First-principles data

1. monoclinic gallium sesquioxide, Be-for-Ga substitution adjacent to a Cl-for-O substitution, in its lowest form at each charge: r²SCAN (remark: not checked against measurements) lowest eigenvalue of the elastic dipole tensor in charge state 0 (positive for lattice expansion) -1.4 eV, intermediate eigenvalue of the elastic dipole tensor in charge state 0 (positive for lattice expansion) -1.1 eV, largest eigenvalue of the defect force-dipole tensor at charge 0 (positive when the defect expands the lattice) 8.3 eV
2. theta-aluminum(III) oxide, Fe-for-Al substitution adjacent to an Al vacancy defect, in the lowest form on its migration path: HSE06 (remark: a rival form or path lies close; the supercell may bias an open shell's anisotropy; not checked against measurements) lowest eigenvalue of the elastic dipole tensor in charge state -3, with the Fermi level at the VBM (positive for lattice expansion) -5.0 eV, P_2 (principal elastic dipole components ordered P_1 ≤ P_2 ≤ P_3, positive = expansive), q = -3, E_F = E_VBM 10.7 eV, highest elastic dipole principal value for the defect with charge -3, Fermi level at the top of the valence band (expansion positive) 17.5 eV